Simulation summary

the formation of IrH(CH3)Cl(CO)2 from IrCl(CO)2 and CH4 by gas-phase oxidative addition was studied in transition-state theory with Eckart tunneling on CCSD(T)//ωB97X-D3(BJ) (remark: the same calculation in ωB97M-V missed its lab check on rates; may be far slower at low pressure; its basis overbinds saddles with such heavy atoms, so the barrier is probably too low), where its log₁₀[k∞(100 °C)/(cm³ molec⁻¹ s⁻¹)] equals -18.2, its log₁₀[k∞(200 °C)/(cm³ molec⁻¹ s⁻¹)] equals -17.1, its log₁₀[k∞(300 °C)/(cm³ molec⁻¹ s⁻¹)] equals -16.3 and its log₁₀[k∞(400 °C)/(cm³ molec⁻¹ s⁻¹)] equals -15.7. A nitrogen–vacancy defect pair (N_O–Vac_Zn) in zincite (ZnO) (charge +1, C1 symmetry, local vibrational mode: the 2nd highest of 3, in a phonon gap) was studied in DFT (r2SCAN) (remark: the defect's name may not fit its relaxed structure), where its fractional contribution of the defect's nitrogen atom to the kinetic energy of the mode equals 0.80, its fraction of the mode's kinetic energy on one O atom 1.24 Å from the defect N atom equals 0.05, its kinetic energy distribution (KED) fraction for one zinc atom 2.13 Å from the defect's nitrogen equals 0.02 and its angle of the mode eigenvector to the crystallographic c axis at the defect's nitrogen atom equals 70 deg. Within harmonic transition-state theory on RPBE//rev-vdW-DF2, the reaction Al(N(CH3)2)2(iPr-amd)* → Al(N(CH3)2)2* + iPr-amd* on Al-terminated Ni2Al3(10-11) (iPr-amd: N,N'-diisopropylacetamidinate) is found to have a decadic logarithm of the forward rate coefficient in s⁻¹ at 200 °C of -3.0, a decadic logarithm of the forward rate coefficient in s⁻¹ at 300 °C of -0.3, a decadic logarithm of the forward rate coefficient in s⁻¹ at 400 °C of 1.7, a 300 °C reverse rate constant per site at unit coverages, log10(k/s⁻¹) of -8.6 and a log10 of the reactive sticking coefficient at 300 °C of -21.7. a single Al atom adsorbed at a close-packed step of V(110) was studied in r2SCAN+rVV10 (remark: this method missed its lab check on metal adatoms), where its atomic adsorption energy at the ascending step edge, relative to the free atom (negative if bound) equals -4.413 eV. Within HSE06 at r2SCAN's lattice, a germanium–nitrogen defect pair (Ge_In–N_O) in bixbyite In2O3 (Ia-3) (charge +3, C1 symmetry, local vibrational mode: the highest of 2, mainly a stretch of O-N) (remark: its lab check passed, but had no case like this) is found to have a harmonic vibrational frequency of 1175 cm^-1. Within ωB97M-V/C-PCM//B3LYP-D4, the aqueous cleavage of the Si-H bond of SiF3-H by OH⁻ with N(CH3)4⁺ (3 further explicit waters, etchant at 1 mol/L, its parts already together, associative path) (remark: this method missed its lab check; no saddle was found, so a constrained structure stands in for it) is found to have a Gibbs energy of activation Δ‡G for TS1 measured from the isolated reactants (formation of the Si-O bond, 25 °C) of 28.2 kJ mol⁻¹. Within DFT (r2SCAN), an O atom (bonded to 1 Ga and 3 Zn; 3.04 Å from the defect) at an O vacancy (charge +2; the missing O was bonded to 1 In, 2 Ga and 1 Zn; nearest metals Ga at 2.1 Å, Ga at 2.3 Å, In at 2.7 Å, Ga at 3.0 Å and Zn at 3.0 Å) in amorphous InGaZnO_x (In/Ga/Zn molar ratio 2/1/1) (remark: not checked against measurements; a learned potential made the glass; includes a lasting rearrangement of the glass; without the cell's charged background, about 0.2 eV higher per unit of positive charge; with the core hole its sign may differ) is found to have an initial-state oxygen 1s core-electron binding energy minus its mean value in the film without defects of 0.63 eV and an initial-state contribution to the O 1s binding energy shift, referenced to the same atom with no defect present of 0.13 eV. Within DFT (r2SCAN), PtCoO2 (R-3m) (delafossite structure, in shear on (0001) along [0-110], other stresses relaxed) (remark: run without spin, though a magnetic state lies lower at the highest stress) is found to have a length of the most stretched Pt–O bond at 17.5% shear strain of 2.023 Å, a length of the most stretched Pt–O bond at 21% shear strain of 2.037 Å, a length of the most stretched Pt–O bond at 24.5% shear strain of 2.054 Å, a length of the most stretched Pt–O bond at 28% shear strain of 2.078 Å, a length of the most stretched Pt–O bond at 31.5% shear strain of 2.111 Å and a length of the most stretched Pt–O bond at 35% shear strain of 2.163 Å. A C atom (bonded to 3 H and Si; one of 2 alike) of intact adsorbed SiMe2Cl2 on bare Rh(111) (coverage 1.01 per nm²) was studied in RPBE ΔSCF on r2SCAN+rVV10 geometries (remark: not checked against measurements; at best metastable, as a reacted form is lower; the hole is probably overscreened in this small cell), where its core-level C 1s binding-energy shift (relative to C bonded to 3 H and Si in gaseous SiMe2Cl2, after adding the adsorbate-free surface's work function) equals -0.92 eV. Substitutional lead on the hafnium site in 1T-HfS2 was studied in DD-RSH-CAM (remark: spin-orbit coupling matters here, and is left out; a lower state may be missing; a charge may not be stable), where its (-1/0) level relative to the valence band maximum equals 1.04 eV and its (-1/0) level's depth below the conduction band minimum equals 1.03 eV. Within HSE06 ΔSCF on r2SCAN geometries, an O atom (neighbours In at 2.08 Å (which has 4 O), In at 2.26 Å (4 O), In at 2.26 Å (6 O); 2.29 Å from the defect) at an O vacancy (charge 0; the missing O was bonded to 4 In; nearest metals In at 1.8 Å, In at 1.9 Å, In at 2.3 Å, In at 2.8 Å and Zn at 3.8 Å) in amorphous InGaZnO_x (In/Ga/Zn molar ratio 3/1/1) (remark: not checked against measurements; a learned potential made the glass; the structure isn't a minimum in HSE06; includes a lasting rearrangement of the glass) is found to have an O 1s BE shift vs. mean O BE of the defect-free film of -0.62 eV. An aluminum–nitrogen defect pair (Al_Ga–N_i) in wurtzite GaN (P6_3mc) (charge +3, C3v symmetry, local vibrational mode: the highest of 6, mainly a stretch of N-N) was studied in DFT (r2SCAN), where its harmonic vibrational frequency equals 2143 cm^-1, its ω_harm (72-site cell, 1 k-point) equals 2160 cm^-1, its harmonic frequency ω with nitrogen-15 substituted for the defect's nitrogen-14 atom equals 2106 cm^-1 and its harmonic frequency with ¹⁵N substituted for ¹⁴N at an N site 1.12 Å from the defect N atom equals 2108 cm^-1. Within r2SCAN with HSE06 band edges, carbon in an interstitial position in cubic ordered Mg0.25Zn0.75Se (P-43m) (chemically ordered alloy) (remark: a lower state may be missing; the host's gap may be too narrow) is found to have a (+1/+2) level relative to the valence band maximum of 0.50 eV, a (+1/+2) level's depth below the conduction band minimum of 2.14 eV, a (0/+1) level relative to the valence band maximum of 1.21 eV, a (0/+1) level's depth below the conduction band minimum of 1.43 eV, a (-1/0) level relative to the valence band maximum of 2.03 eV and a (-1/0) level's depth below the conduction band minimum of 0.60 eV. Within DFT (r2SCAN), an O atom (bonded to 3 Ga at 1.87 to 1.98 Å) in amorphous Ga-Zn-O with Ga:Zn = 5:1 (quenched structure 4, no defects) (remark: such values missed their lab check; a learned potential made the glass) is found to have a ¹⁷O NMR quadrupolar coupling parameter C_Q of 5.13 MHz and an EFG tensor asymmetry of 0.49. the reaction Ni(CH2CHCH2)2(g) + 4 chd(g) → Ni(s) + 4 C6H6(g) + 3 C2H4(g) + 3 H2(g) (chd: 1,3-cyclohexadiene) was studied in RPBE//rev-vdW-DF2 (remark: this method missed its lab check, putting depositions too far uphill), where its electronic reaction energy ΔEr equals -1.53 eV, its ΔG_rxn (200 °C, each gas at 1 bar) equals -5.27 eV, its ΔG_rxn (300 °C, each gas at 1 bar) equals -5.90 eV and its ΔG_rxn (400 °C, each gas at 1 bar) equals -6.54 eV. An O atom (of a hydroxyl; neighbours Zn at 2.13 Å (which has 4 O), In at 2.24 Å (6 O), In at 2.40 Å (5 O); H at 0.990 Å; 0.99 Å from the defect) at interstitial H (charge +1; as a hydroxyl; nearest metals Zn at 2.2 Å, In at 2.6 Å, In at 2.7 Å, In at 2.7 Å and In at 2.9 Å) in amorphous In-Zn-O with In:Zn = 1:1 was studied in LAK on r2SCAN geometries (remark: such values missed their lab check; a learned potential made the glass), where its ¹⁷O NMR quadrupolar coupling parameter C_Q equals -4.64 MHz and its EFG tensor asymmetry equals 0.76. the reaction HI* → H* + I* on Ir(111) precovered with 1.9 (MeCp) per nm² (in-plane cell area 1.61 nm²) was studied in harmonic transition-state theory on RPBE//rev-vdW-DF2 (remark: the saddle is mainly another motion than the bond's breaking; the reactant is unbound in this method, so this means little), where its decadic logarithm of the forward rate coefficient in s⁻¹ at 200 °C equals 10.8, its decadic logarithm of the forward rate coefficient in s⁻¹ at 300 °C equals 11.2 and its decadic logarithm of the forward rate coefficient in s⁻¹ at 400 °C equals 11.4. OH-covered Al-terminated NiAl(100) (in-plane cell area 1.0 nm²) was studied in rev-vdW-DF2 (remark: not checked against measurements), where its average formation energy per adsorbate at a coverage of 1.0 nm⁻², relative to gas-phase H2O and H2 equals -1.89 eV, its average formation energy per adsorbate at a coverage of 4.0 nm⁻², relative to gas-phase H2O and H2 equals -1.92 eV, its average formation energy per adsorbate at a coverage of 6.0 nm⁻², relative to gas-phase H2O and H2 equals -1.90 eV, its average formation energy per adsorbate at a coverage of 8.0 nm⁻², relative to gas-phase H2O and H2 equals -1.82 eV, its average formation energy per adsorbate at a coverage of 10.0 nm⁻², relative to gas-phase H2O and H2 equals -1.79 eV and its average formation energy per adsorbate at a coverage of 12.1 nm⁻², relative to gas-phase H2O and H2 equals -1.78 eV. Within B3LYP-D4/C-PCM, the first intermediate in the aqueous cleavage of the Si-H bond of Si(OSiH3)(SiH3)2-H (a cluster model of silicon's native oxide) by OH⁻ with N(CH3)4⁺ (3 further explicit waters, etchant at 1 mol/L, its parts already together, associative path; at this point: adduct) is found to have a length of the Si–H bond to the leaving group of 1.481 Å. B on Al's site next to Zr on Al's site in wurtzite AlN (P63mc) (charge +1) was studied in DFT (r2SCAN) (remark: such values missed their lab check, which had only other elements), where its initial-state chemical shift of the aluminum 2p binding energy for one atom 2.6 Å from the centre of the defect, referenced to the perfect lattice equals 0.59 eV, its initial-state chemical shift of the aluminum 2p binding energy for one atom 3.4 Å from the centre of the defect, referenced to the perfect lattice equals 0.44 eV, its initial-state Al 2p core-level binding energy shift relative to the pristine crystal, averaged over 2 atoms at 4.0 Å from the defect center (lower value of 2 inequivalent site types at that distance) equals 0.38 eV, its initial-state chemical shift of the aluminum 2p binding energy, referenced to the perfect lattice, for the atom with the higher value of 2 distinct kinds lying 4.0 Å from the centre of the defect equals 0.43 eV and its initial-state chemical shift of the aluminum 2p binding energy for one atom 4.6 Å from the centre of the defect, referenced to the perfect lattice equals 0.30 eV. Within hybrid DFT (HSE06), an aluminum–vacancy defect pair (Al_Si–Vac_Si) in 4H-SiC (on a hexagonal Si lattice site and a quasi-cubic Si lattice site, respectively, total spin moment 2 μB in the -1 charge state and 3 μB in the -2 charge state) (remark: the same atoms are lower as another defect; the spin is unsure; may be a broken-symmetry spin state; the pair isn't bound at some charges; such barriers missed their lab check, and real ones can be far lower) is found to have an electron capture barrier Eb (classical, CCD, initial charge state q = -1) of 1.61 eV, a nonradiative electron capture barrier in the Marcus approximation, charge state -1 before capture of 1.56 eV and a nonradiative hole capture barrier in the Marcus approximation, charge state -2 before capture of 2.29 eV. Within DFT (PBEsol), the band of the antisymmetric Si-O stretch of O bonded to two Si (one mode per cell) at the reacting site after the step O-SiMe3* + Si2Cl6 → O-Si(SiCl3)Cl2* + SiMe3Cl (earlier: SiMe3(NMe2) binds at O-H and loses NMe2 as HNMe2; SiCl3 = trichlorosilyl) on OH-terminated α-cristobalite SiO2(101) with 4.9 single Si-OH groups per nm² (in-plane cell area of 1.6 nm²) (remark: the product may have lower forms) is found to have a mean bond length ⟨r⟩ of the stretching bonds of 1.626 Å. Within hybrid DFT (HSE06), N on O's site next to Ta on Hf's site in HfZrO4 (Pc) (polar orthorhombic phase, Hf and Zr in alternate (001) planes, charge +1, spin 1/2, on the O site with 2 Hf and 1 Zr at a mean 2.11 Å, about C1 symmetry, nucleus: Zr with 6 O at 2.03 to 2.26 Å and 1 N at 2.28 Å, 2.28 Å from the atom with the most spin) (remark: hardly checked against measurements for such a metal; this charge is never the stable one; the isotropic part lacks core polarization) is found to have an anisotropic component (A∥ − A_iso)/2 of the ⁹¹Zr hyperfine tensor of -0.38 MHz. Within rev-vdW-DF2, an adsorbed F atom on TaSi2(10-12) with Si termination (most favorable site of the most weakly adsorbed atom at a surface coverage of 9.8 F atoms per nm² (10 per supercell), the rest left on the surface) (remark: the layer reconstructs the surface, and other reconstructions may be lower; metastable, as a structure with a displaced host atom lies lower) is found to have a h_F above the clean-surface top atomic plane of 0.66 Å, a distance between F and the closest Si atom of 1.75 Å, a distance between F and its nearest F neighbour in the adsorbed layer of 2.48 Å and an atoms-in-molecules (AIM) charge of fluorine of -0.85 e.